DFT results

(110) LiMoOsAl surface in F-43m, 6.4 Å thick | r2SCAN | surface energy: 2.48 J/m²
(100) LaAu2Ag2 surface in I4/mmm, 6.0 Å thick | PET-OMAD-S (machine-learned potential) | surface energy: 1.08 J/m²
(10-10) Sc6PtTe2 surface in P-62m, 13.4 Å thick | PET-MAD-S 1.6 (machine-learned potential) | surface energy: 0.91 J/m²
(001) Hf2Mo2C3 surface in C2/m, 5.2 Å thick | PET-MAD-S 1.6 (machine-learned potential) | surface energy: 2.35 J/m²
(10-11) Ag2Al3 surface in R-3m, 7.6 Å thick | PET-MAD-S 1.6 (machine-learned potential) | surface energy: 1.09 J/m²
(11-20) CsYMnBr6 surface in P312, 7.0 Å thick | HSE06 | surface energy: 0.10 J/m²
(100) Ag4Al3 surface in Immm, 4.6 Å thick | PBEsol | surface energy: 1.21 J/m²
GaAsO4 in C2221, (110) surface, 15.0 Å film | optPBE-vdW (remark: doubtful: it includes the strain energy of another functional's geometry) | surface energy: 0.84 J/m²
(100) Zr4CoNi surface in I422, 9.5 Å thick | SevenNet-0 (machine-learned potential) | surface energy: 2.05 J/m²
(11-20) CaBi2O6 surface in P-31m, 5.5 Å thick | MACE-MPA-0 (machine-learned potential) | surface energy: 0.80 J/m²
(001) CoCu2Al8 surface in C2/m, 9.9 Å thick | PBEsol | surface energy: 1.20 J/m²
(010) K2ZrF6 surface in C2/c, 11.4 Å thick | r2SCAN+SOC | surface energy: 0.35 J/m²
(010) CuCd2GaS4 surface in Cm, 7.8 Å thick | SevenNet-0 (machine-learned potential) | surface energy: 0.25 J/m²
(110) half-Heusler ZrNiGe surface in F-43m, 8.2 Å thick | HSEsol+SOC (remark: doubtful: it includes the strain energy of another functional's geometry) | surface energy: 2.47 J/m²
(110) Sc3Rh2Al surface in P4/mmm, 9.1 Å thick | rev-vdW-DF2 (remark: doubtful: it includes the strain energy of another functional's geometry) | surface energy: 1.67 J/m²
(110) NbRh surface in Pmma, 3.7 Å thick | r2SCAN+rVV10 (remark: doubtful: it includes the strain energy of another functional's geometry) | surface energy: 2.69 J/m²
(100) ScRu2P2 surface in I4/mmm, 7.9 Å thick | r2SCAN+SOC | surface energy: 2.05 J/m²
(001) LiTiSi2O6 surface in C2/c, 9.9 Å thick | PBEsol | surface energy: 1.43 J/m²
(110) CoPt2 surface in I4/mmm, 3.8 Å thick | HSE03 (remark: doubtful: it includes the strain energy of another functional's geometry) | surface energy: 2.10 J/m²
(11-20) ordered Hf0.75Ti0.25As surface in P3m1, 7.4 Å thick | r2SCAN | surface energy: 1.49 J/m²
(010) Mg3S2Se surface in Immm, 10.6 Å thick | HSE06 | surface energy: 0.39 J/m²
CaCu4Zn4 in I4/m, (100) surface, 8.2 Å film | WC (remark: doubtful: it includes the strain energy of another functional's geometry) | surface energy: 0.77 J/m²
(100) SrZn2Ge2 surface in P4/nmm, 4.3 Å thick | r2SCAN+SOC | surface energy: 0.81 J/m²
(010) CoPdAu2Sn4 surface in C2/m, 4.1 Å thick | PBEsol | surface energy: 0.94 J/m²